First-principles data

Task: estimate the HSE06 hybrid DFT result for trigonal Ag₂SrSeTe(112̄0) in #156 (film 4.5 angstroms in thickness).
Answer: IP 5.06 eV